Computed values

Q: What does r2SCAN give for ScCuSrS3 in Cmcm (at 600 K)?
A: The lattice thermal conductivity along the a axis within a single 100 nm grain is 1.8 W/m·K, the b-axis κ_ph within one 100 nm crystallite is 0.81 W/m·K and the lattice contribution to the thermal conductivity along c within one grain of size 100 nm is 1.1 W/m·K.

Task: estimate the r²SCAN+rVV10 result for xilingolite (Bi2Pb3S6) (at 300 K).
Answer: lattice thermal conductivity along the a axis within a single 100 nm grain 0.82 W/m·K, b-axis κ_ph within one 100 nm crystallite 1.3 W/m·K and lattice contribution to the thermal conductivity along c within one grain of size 100 nm 0.44 W/m·K